First-principles data

We ran r²SCAN on tetragonal AuTaHf (P4/nmm) and found that its shear modulus μ is 67 GPa and its Young modulus is 178 GPa. When La4NdO3 (P63/mmc) is calculated with r²SCAN, the shear modulus μ is 32 GPa and the Young modulus is 82 GPa. When PbSe4 (P212121) is calculated with r2SCAN+rVV10, the shear modulus μ is 11 GPa and the Young modulus is 28 GPa. We ran r2SCAN+rVV10 on triclinic ZnCd2BeAs8 (P-1) and found that its shear modulus μ is 28 GPa and its Young modulus is 73 GPa. We ran r²SCAN on monoclinic Y2Ca3C10 (C2/m) and found that its shear modulus μ is 38 GPa and its Young modulus is 98 GPa. We ran r²SCAN on rhombohedral Sn3Bi3LaSe3S9 (R3c) and found that its shear modulus μ is 17 GPa and its Young modulus is 44 GPa. We ran r²SCAN on tetragonal Cd4Mg2Ac (I4/mmm) and found that its shear modulus μ is 20 GPa and its Young modulus is 52 GPa. We ran r2SCAN+rVV10 on tetragonal GaInCuAgTe4 (I-4) and found that its shear modulus μ is 20 GPa and its Young modulus is 52 GPa.